DFT results

single Li atom on unsupported 1H-phase WSe2 monolayer with a pore left by removing one W and its full shell of six Se, at its adsorption site / r²SCAN+rVV10 / shortest lithium–selenium distance: 3.17 angstrom